Simulation summary

formula & symmetry & case & experimental value & functional & remark & result \\
\hline
ZrGeTe$_{4}$ (110) & Cmc2$_{1}$, no. 36 & 7.7 Å thin film & - & r²SCAN & - & calculated smallest direct gap 0.529 eV \\
AlGaO$_{3}$ (0001) & R$\bar{3}$, no. 148 & 4.4 Å thin film & - & PET-OMat-S (machine-learned potential) & - & surface energy 1.0 J/m² \\
ZrPCl & P3m1 & Se substituting for Cl, under +2.4% of biaxial strain in the (0001) plane, 1 in 9 & - & r²SCAN & doubtful: it includes the strain energy of another functional's geometry & substitution energy 1.8 eV \\
2H-SiC & P63mc & (10-10) surface, 8.0 Å film, hydrogen-capped & bulk SiC (2H, P63mc): band gap = 3.3 eV & WC & - & calculated band gap 2.9 eV \\
AlVC2 & R3m & (11-20) surface, 6.5 Å film & - & DFT-LDA & - & electron affinity 4.2 eV \\
Sn2Pb3Ge5 & C2 & - & - & GGA-PBEsol & - & volume 30 Å³ per atom \\
ordered W$_{0.5}$Mo$_{0.5}$Se$_{1.5}$Te$_{0.25}$S$_{0.25}$ & P3m1, no. 156 & - & - & PBE+D3(BJ) & - & bulk modulus 56 GPa \\
ordered Cd$_{0.5}$Hg$_{0.5}$Te (11$\bar{2}$0) & R3m, no. 160 & 4.6 Å thin film & - & PBE+D3(BJ) & - & surface energy 0.4 J/m² \\
W$_{3}$NbS$_{8}$ & Pmm2, no. 25 & Br on the S site (BrS) (site 3 of 4), site fraction 1/16 & - & PBE+D3(BJ) & doubtful & density of states within about 0.4 eV of the Fermi level 0.144 states/eV per atom \\
IrVWHfO$_{8}$ & Pmmm, no. 47 & - & - & GGA-PBEsol & - & density 9.114 g/cm³; mean distance to the nearest neighbour 1.965 Å; lattice constant a 3.135 Å; lattice constant b 6.527 Å; lattice constant c 6.532 Å; mean distance from V to its 6 nearest neighbours 2.021 Å \\
SnSi$_{2}$O$_{6}$ & C2, no. 5 & - & - & HSE & - & calculated widest gap near the Fermi level 5.067 eV; calculated gap between filled and empty levels 5.067 eV \\
Co$_{7}$Hf$_{4}$Ge$_{6}$ & Im$\bar{3}$m, no. 229 & Nb on the Hf site (NbHf), 25% Nb-doped & - & GGA-PBE & - & density of states within about 0.4 eV of the Fermi level 0.613 states/eV per atom; spin polarisation near the Fermi level 10.00 %; net spin moment of the cell 1.387 μB; largest spin moment on one atom 0.232 μB \\
antimony(III) telluride (Sb$_{2}$Te$_{3}$) & - & neutral vacant Te site (VTe) (3-fold site) in a sheet, -2% in-plane biaxial strain, 45-atom supercell & - & GGA-PBE & - & ionization energy 4.6 eV \\
AlNb$_{2}$C MAX phase (10$\bar{1}$0) & - & 10.8 Å thin film & - & GGA-PBE & - & mean distance to the nearest neighbour 2.316 Å; distance between the film's outermost nuclei 9.439 Å; shortest distance between two atoms 2.124 Å \\
Al$_{6}$GaAs$_{7}$ & Cm, no. 8 & neutral vacant As site (VAs) (site 3 of 7), calculated in a cell of 42 atoms & - & r²SCAN & - & calculated gap between filled and empty levels 0.000 eV \\
ordered In$_{0.8}$Ga$_{0.2}$Te & R$\bar{3}$m, no. 166 & Br on the Te site (BrTe) (site 2 of 3), 20% Br-doped & - & LDA (VWN) & - & density of states within about 0.4 eV of the Fermi level 0.357 states/eV per atom \\
MoSeTe & Cm, no. 8 & sheet, 1 monolayer & - & r2SCAN+rVV10 & - & electron effective mass 0.57 electron masses \\
gallium(III) nitride (GaN) & - & (10-10) film, about 14 Å thick, with aluminum in place of the outermost gallium & - & r²SCAN & - & ionization energy 5.6 eV \\
Ta$_{2}$HfC$_{3}$ & P2/m, no. 10 & neutral vacant C site (VC) (site 3 of 4), calculated in a cell of 24 atoms & - & LAK & - & density of states within about 0.4 eV of the Fermi level 0.280 states/eV per atom \\
PtSnSe$_{4}$ & P2/m, no. 10 & sheet, 1 monolayer & - & PBE+D3(BJ) & - & cleavage energy 0.5 J/m² \\
Ti$_{2}$CO (11$\bar{2}$0) & R$\bar{3}$m, no. 166 & 9.0 Å thin film & - & GGA-PBEsol & - & mean distance to the nearest neighbour 2.059 Å; distance between the film's outermost nuclei 7.619 Å; shortest distance between two atoms 2.012 Å \\
La2ScAlO6 & R-3 & - & - & GGA-PBEsol & doubtful & hole mass (harmonic mean over directions) 0.999 m_e \\
CrB-type NiZr (001) & - & 4.1 Å thin film & bulk NiZr (CrB type, Cmcm): band gap = 0 eV (a metal, no gap) & PW91 & - & calculated band gap 0.0 eV \\
β-FeB & Pnma & neutral Fe vacancy, 32-atom cell, Fe-rich & - & MACE-MPA-0 (machine-learned potential) & - & formation energy 1.6 eV \\